DFT results

According to HSE06-D3(BJ)//r2SCAN+rVV10, the etch step (*O)3Si(OH) + HF(g) → (*O)2SiF(OH) + *OH (HF breaking the Si-O back bond) on trimethylsilylated amorphous SiO₂ (2.1 OSi(CH3)3 nm⁻², 2.1 OH nm⁻²) (scission of the 1.60 Å bond at the Si with starting Si-O bonds of 1.60, 1.61, 1.62 and 1.65 Å, in-plane cell area 1.45 nm²) (remark: r2SCAN+rVV10 missed its lab check on barriers; one patch of a glass that a learned potential made; one site of one small amorphous model) has an activation energy from the adsorbed state of 1.51 eV, an E(TS) − E(separated reactants) of 1.09 eV and an Ea,rev of 0.47 eV.